First-principles data

Sc5Fe2Ag in I4/mcm was studied in DFT (r2SCAN), where its plasma frequency equals 1.99 eV, its rms Fermi velocity equals 1.87 ×10⁵ m/s, its resistivity times mean free path equals 26.8 ×10⁻¹⁶ Ω m², its lowest plasma frequency equals 1.87 eV, its highest plasma frequency equals 2.04 eV and its resistivity times mean free path along best axis equals 25.0 ×10⁻¹⁶ Ω m².
Within r2SCAN+rVV10, cesium chloride (CsCl₃) in #166 is found to have a nearest neighbours (Cl–Cl) of 2.30 Å and a nearest neighbours (Cs–Cl) of 3.41 Å.